CuYBaTe2Se [Cmcm, #63], Zr on the Y site
functional: r2SCAN+rVV10 with HSE06 band edges
remark: further charges may be stable
unpaired electrons (charge +1): 0.00
unpaired electrons (charge 0): 1

Mg3Cs4H10 [Cmce, #64], Ba on the Cs site, 8f site at (0, 0.05, 0.36)
functional: r2SCAN with HSE06 band edges
remark: further charges may be stable
unpaired electrons (charge +1): 0.00
unpaired electrons (charge 0): 1

monoclinic Bi2Te4O11, Te self-interstitial
functional: r2SCAN with HSE06 band edges
unpaired electrons (charge +4): 0.00
unpaired electrons (charge +2): 0.00
unpaired electrons (charge 0): 0.00
unpaired electrons (charge -1): 1
unpaired electrons (charge -2): 0.00

LaGeBO5 [P31], Be on B's site
functional: r2SCAN with HSE06 band edges
unpaired electrons (charge +1): 0.00
unpaired electrons (charge 0): 1
unpaired electrons (charge -1): 0.00